First-principles data

optB88-vdW//rev-vdW-DF2 predicts that the surface dissociation step SiH₂Cl* + * → SiH₂* + Cl* on Si/Ti-terminated Ti₅Si₃(0001) (remark: not checked against measurements; the program warned about an electronic state) has a reaction energy for separately adsorbed reactants and products of -1.06 eV.
r2SCAN+rVV10//rev-vdW-DF2 predicts that the reaction Zr(CH3CH(CH2)CH3)I3* → Zr(CH3C(CH2)CH3)I3* + H* on Al-terminated D023-ZrAl3(110) (remark: this method puts whole depositions too far uphill) has a reaction energy for separately adsorbed reactants and products of 0.04 eV.
r2SCAN+rVV10 predicts that the reaction C=C + HBr → C(Br)-CH of one molecule with one C=C bond in hydrogenated amorphous carbon (a-C:H) with 36% H (modelled as C96H54) (at one 1.34 Å bond picked as typical, with the attacked C bonded to 1 H and 2 C, and the double bond's other C to 3 C at angles of 114° and 123° to the bond) (remark: this method missed its lab check on reaction energies; the glass is a bond-switching model) has a product-state energy with the free molecule plus empty glass as the zero of energy (negative = more stable) of 1.33 eV.
rev-vdW-DF2 predicts that the reaction Ni(tmeda)Cl2* + Al(N(CH3)2)2* → Ni(tmeda)Cl* + Al(N(CH3)2)2Cl* on Al-terminated NiAl(100) (tmeda: tetramethylethylenediamine) (remark: this method puts whole depositions too far uphill) has a reaction energy for separately adsorbed reactants and products of -0.49 eV.
r2SCAN+rVV10//rev-vdW-DF2 predicts that the reaction Si2H6* → SiH3SiH2* + H* on Ni-terminated δ-Ni2Si(100) (axes b < a < c) precovered with 13.4 Si per nm² (1.05 nm² cell) (remark: not checked against measurements; the surface itself rearranges) has a reaction energy for separately adsorbed reactants and products of -1.94 eV.
r2SCAN+rVV10//rev-vdW-DF2 gives the reaction HfH(cyclo[CCHCHCHCH])Cp(NH)Cl* → HfHCp(NH)Cl* + cyclo[CCHCHCHCH]* on Hf/N-terminated HfN(100) (remark: this method puts whole depositions too far uphill) a reaction energy for separately adsorbed reactants and products of 0.54 eV.
RPBE//rev-vdW-DF2 predicts that SiFCH₃* ⟶ SiCH₃* + F* on the Si-terminated ZrSi₂(021) surface (c < a < b) (remark: not checked against measurements) has a reaction energy for separately adsorbed reactants and products of -0.24 eV.
rev-vdW-DF2 predicts that the surface dissociation step AlH₃Cl* + * → AlH₂Cl* + H* on Al/Ru-terminated RuAl(110) (remark: this method puts whole depositions too far uphill) has a reaction energy for separately adsorbed reactants and products of -1.09 eV.